DFT results

HSE06 on r2SCAN geometries predicts that the metal with the most spin at interstitial H (charge 0; with a neutral H atom or a hole on O) in amorphous InGaZnO4 (a-InGaZnO4) (remark: a learned potential made the glass; the isotropic part lacks core polarization; such forms are almost never the stable ones; some sites aren't minima in HSE06; most sites ionize in HSE06) has an isotropic ⁶⁷Zn hyperfine coupling (mean over 17 sites where that is Zn) of -37.0 MHz, an isotropic ⁶⁷Zn hyperfine coupling (lowest of 17 sites where that is Zn) of -71.0 MHz, an isotropic ⁶⁷Zn hyperfine coupling (highest of 17 sites where that is Zn) of 13.0 MHz and a scatter (1σ) of the isotropic ⁶⁷Zn hyperfine coupling (over 17 sites where that is Zn) of 25 MHz.